DFT results

| formula | space group | case | functional | remark | result | measured |
|---|---|---|---|---|---|---|
| CsNaSeO4 | P-3m1 | - | DFT-PBEsol | - | D_calc 3.970 g cm⁻³; average nearest-neighbor distance 1.975 Å; a-axis length 6.053 Å; unit-cell parameter c 7.879 Å; average distance from the Cs site to its first coordination shell 2.747 Å | - |
| Si2TiO6 | P-3m1 | - | DFT-PBEsol | - | D_calc 4.425 g cm⁻³; average nearest-neighbor distance 1.832 Å; a-axis length 3.455 Å; unit-cell parameter c 7.261 Å; mean distance between the silicon site and the 8 closest atoms 1.987 Å | - |
| Sc3NiBC3 | Cm | - | DFT-PBE | - | D_calc 4.275 g cm⁻³; average nearest-neighbor distance 1.887 Å; a-axis length 12.99 Å; b lattice parameter 3.403 Å; unit-cell parameter c 4.485 Å; angle between the a and c axes of the conventional cell 109.6 degrees | - |
| sodium bismuth selenide NaBiSe2 | P4/mmm | - | DFT-PBE | - | D_calc 6.119 g cm⁻³; average nearest-neighbor distance 2.907 Å | NaBiSe2 (NaCl type, disordered cations, Fm-3m): density 6.4 g/cm³ (powder, pycnometer) |
| lithium calcium tantalum oxide Li2CaTa2O7 | I4/mmm | - | DFT-PBEsol | - | D_calc 6.266 g cm⁻³; average nearest-neighbor distance 2.025 Å; a-axis length 3.923 Å; unit-cell parameter c 18.18 Å; mean distance between the calcium site and the 12 closest atoms 2.710 Å | - |
| Ta4Se7S | Cm | - | PBE+D3(BJ) | - | D_calc 8.553 g cm⁻³; average nearest-neighbor distance 2.560 Å; a-axis length 25.92 Å; b lattice parameter 3.406 Å; unit-cell parameter c 5.911 Å; angle between the a and c axes of the conventional cell 103.2 degrees | - |
| PbSi5N8 | Pm | - | DFT-PBE | - | D_calc 4.685 g cm⁻³; average nearest-neighbor distance 1.772 Å; a-axis length 7.734 Å; b lattice parameter 3.016 Å; unit-cell parameter c 7.929 Å; angle between the a and c axes of the conventional cell 118.2 degrees | - |
| zinc-blende SiGe | F-43m | - | DFT-PBE | - | D_calc 3.816 g cm⁻³; average nearest-neighbor distance 2.423 Å; a-axis length 5.596 Å; mean distance between the silicon site and the 4 closest atoms 2.423 Å | - |
| tetragonal AgInSe2 | - | - | DFT-PBE | - | D_calc 5.478 g cm⁻³; average nearest-neighbor distance 2.649 Å; a-axis length 6.188 Å; unit-cell parameter c 12.05 Å; mean distance between the silver site and the 4 closest atoms 2.672 Å | density 5.81 g/cm³ (chalcopyrite, X-ray), a = 6.095, c = 11.69 Å (chalcopyrite, 298 K) |
| Fe2MnNi2 | I4mm | - | DFT-PBEsol | doubtful | D_calc 8.929 g cm⁻³; average nearest-neighbor distance 2.441 Å; a-axis length 2.446 Å; unit-cell parameter c 17.66 Å; mean distance between the manganese site and the 12 closest atoms 2.453 Å | - |
| CoNiO2 | P4/mmm | - | DFT-PBEsol | not the ground state | D_calc 7.041 g cm⁻³; average nearest-neighbor distance 2.046 Å; a-axis length 2.894 Å; unit-cell parameter c 4.215 Å; mean distance between the cobalt site and the 6 closest atoms 2.067 Å | - |
| NaMn2InTe4 | I-42m | - | DFT-PBE | - | D_calc 4.569 g cm⁻³; average nearest-neighbor distance 2.772 Å; a-axis length 6.606 Å; unit-cell parameter c 12.62 Å; mean distance between the sodium site and the 4 closest atoms 3.027 Å | - |
| intermetallic NbAl12 | Im-3 | - | DFT-PBE | - | D_calc 3.075 g cm⁻³; average nearest-neighbor distance 2.774 Å; a-axis length 7.663 Å; mean distance between the niobium site and the 12 closest atoms 2.774 Å | - |
| barium germanide BaGe | P6_3/mmc | starting model isostructural with NiAs | DFT (LDA) | - | D_calc 5.152 g cm⁻³; average nearest-neighbor distance 3.344 Å; unit-cell parameter c 9.594 Å; d_min(Ba–any atom) 3.344 Å | - |
| barium vanadium oxide Ba3V2O7 | I4/mmm | - | DFT-PBE | - | D_calc 6.180 g cm⁻³; average nearest-neighbor distance 2.161 Å; a-axis length 3.984 Å; unit-cell parameter c 21.19 Å; mean distance between the vanadium site and the 6 closest atoms 1.979 Å | - |
| ZrSi7C8 | P3m1 | - | DFT-PBEsol | - | D_calc 3.612 g cm⁻³; average nearest-neighbor distance 1.910 Å; a-axis length 3.128 Å; unit-cell parameter c 20.83 Å; mean distance between the zirconium site and the 4 closest atoms 2.114 Å | - |